First-principles data

the gas-phase dissociative ionization e⁻ + Ge(OMe)2 → Ge(OMe) + OCH3⁺ (rearranged) + 2 e⁻
functional: CCSD(T)//ωB97X-D3(BJ)
remark: not checked against measurements
thermochemical threshold Eth(0 K): 11.18 eV

octafluorocyclobutane adsorbed on hydroxylated monoclinic HfO2(-111), with 2.3 terminal OH, 2.3 bridging OH and 2.3 H2O per nm², associative (non-dissociative) adsorption at 0.76 nm⁻²
functional: r2SCAN+rVV10
net Bader charge of the adsorbate: -0.04 e
vacuum level shift upon adsorption: -0.15 eV

bare molybdenum(110), Mo(CO)6 adsorbed on a full inhibitor layer of 2,2,6,6-tetramethyl-3,5-heptanedione (enol) (bound by Hthd → C11H19O2* + ½ H2; 1.3 per nm²), surface cell area 1.54 nm²
functional: optB88-vdW//r2SCAN+rVV10
remark: not checked against measurements; it binds more strongly between the inhibitors
adsorption energy of the intact molecule, negative when bound: -0.59 eV

the gas-phase dissociative electron attachment e⁻ + Si(CF3)2 → Si(CF3) + CF3⁻
functional: CCSD(T)//ωB97X-D3(BJ)
remark: not checked against measurements
thermochemical threshold Eth(0 K): 1.21 eV

zeta-Nb2O5, C-for-O substitution (C_O), occupying 8f with 2 Nb neighbours at an average 1.94 Å
functional: DFT-r2SCAN
unpaired electron count at charge +1: 1
m_loc(C), q = +1, PAW-sphere projection: 0.15 μB

zinc-blende AlP (space group F-43m), B on Al's site, neutral
functional: PBEsol (partly with r2SCAN force constants) + T-matrix and Boltzmann transport
remark: the same calculation in r2SCAN missed its lab check
concentration of defects at which the phonon thermal conductivity at 300 K falls by 10%: 2.1e+19 per cm³
concentration of defects at which the phonon thermal conductivity at 300 K falls by 50%: 3.5e+20 per cm³

polar dissociation of an isolated Rh(OH)2 molecule to Rh(OH)⁺ and OH⁻ by electron impact
functional: PBE0-D3(BJ)//ωB97X-D3(BJ)
remark: not checked against measurements; a ground state's spin is unsure
thermochemical threshold Eth(0 K): 10.01 eV

wurtzite Al0.75Sc0.25N with 8.33% Ga on the cation sublattice, (0001) epitaxial film, -1% biaxial strain, alloy modeled by one Al32Sc12Ga4N48 SQS
functional: r2SCAN+rVV10
average Born effective charge of Al perpendicular to the c axis: 2.61 e
average Born effective charge of Al along the c axis: 2.72 e
average Born effective charge of Ga perpendicular to the c axis: 2.63 e
average Born effective charge of Ga along the c axis: 2.74 e
average Born effective charge of Sc perpendicular to the c axis: 3.01 e
average Born effective charge of Sc along the c axis: 3.21 e